{"compound": "amorphous SiO2 with 4.1 OH/nm²", "system": "reaction O-[C3H9Si]* + ZnEt2 → O-ZnEt* + [C3H9Si]Et (ZnEt2 = diethylzinc) at a full inhibitor layer of (dimethylamino)trimethylsilane (bound by SiMe3(NMe2) + H* → SiC3H9* + C2H7N; 2.8 per nm²), 1.45 nm² supercell", "method": "r²SCAN+rVV10", "remark": "one patch of a glass that a learned potential made; the slab has a lower form", "reacting Si-C distance at the transition state [Å]": 2.19, "reacting Zn-O distance at the transition state [Å]": 2.00, "reacting Si-O distance at the transition state [Å]": 2.00, "reacting Zn-C distance at the transition state [Å]": 2.16}